## ordered Ta$_{0.75}$Nb$_{0.25}$C [C2/c, No. 15]
GGA-PBE results
volume: 11.2 Å³ per atom